LDA run on Al6PAs5 (space group #21), neutral arsenic vacancy defect (site 3 of 3), 48-atom simulation cell, with respect to the elemental phases (remark: doubtful: it includes the strain energy of another functional's geometry) finished: defect formation energy = 4.13 eV
r2SCAN+rVV10 run on Pt3CoCa2Si4 (space group #115), neutral silicon vacancy defect (site 1 of 3), 30-atom simulation cell, with respect to the elemental phases (remark: doubtful: it includes the strain energy of another functional's geometry) finished: defect formation energy = 1.47 eV